Calculated properties

r2SCAN with HSE06 band edges predicts that Cl incorporated on the O sublattice in Ti₃HfO₈ (P1̄) (2i site at (0.42, 0.63, 0.65)) (remark: further charges may be stable) has a transition level above valence band (+1/0) of 3.52 eV and a transition level below conduction band (+1/0) of 0.54 eV.